DFT results

crystal & theory & remark & log10 of the site-normalized forward rate constant in s⁻¹ at unit coverages, 200 °C & log10 of the site-normalized forward rate constant in s⁻¹ at unit coverages, 300 °C & log10 of the site-normalized forward rate constant in s⁻¹ at unit coverages, 400 °C & log10(k_rev/s⁻¹) at 300 °C, per site at unit coverages \\
\hline
the reaction AlH2* + CuCl* → AlH2Cl* + Cu* on Al/Cu-terminated θ-CuAl2(101) & harmonic transition-state theory on optB88-vdW//rev-vdW-DF2 & the same calculation in rev-vdW-DF2 missed its lab check on barriers & 10.2 & 10.6 & 10.8 & 8.8 \\